Computed values

Within PBEsol + Boltzmann transport with a constant relaxation time, MnP-type tungsten phosphide [Pnma] (relaxed using the r2SCAN functional, b the shortest axis and c the longest) (remark: the same calculation in r2SCAN missed its lab check on Hall coefficients for a constant mean free path; so anisotropic that a polycrystal's value can lie far from the mean) is found to have an ordinary R_H at 295 K (H ∥ a, low-field limit, negative if electron-like) of -0.818 ×10⁻¹⁰ m³/C, a normal Hall coefficient at 295 K (low field along b, negative for n-type conduction) of -5.65 ×10⁻¹⁰ m³/C, an initial slope dρ_H/dB of the ordinary Hall resistivity at 295 K for B ∥ c (negative if electron-like) of 2.35 ×10⁻¹⁰ m³/C and an ordinary ⟨R_H⟩ (295 K, B → 0, orientation average) of -1.37 ×10⁻¹⁰ m³/C.

CdI2-type hafnium ditelluride (relaxed using the r2SCAN functional) was studied in PBEsol + Boltzmann transport with a constant mean free path (remark: the same calculation in r2SCAN missed its lab check; without dispersion, so weakly bound layers or chains may lie too far apart; it has a gap, or nearly one, in some functional, so may be no metal; the lattice has imaginary phonons at 295 K in one or more functionals; the mean Hall coefficient's sign depends on the scattering that is assumed; so anisotropic that a polycrystal's value can lie far from the mean), where its ordinary R_H at 295 K (H ∥ a, low-field limit, negative if electron-like) equals -115 ×10⁻¹⁰ m³/C, its initial slope dρ_H/dB of the ordinary Hall resistivity at 295 K for B ∥ c (negative if electron-like) equals 20.0 ×10⁻¹⁰ m³/C and its ordinary ⟨R_H⟩ (295 K, B → 0, orientation average) equals -69.8 ×10⁻¹⁰ m³/C.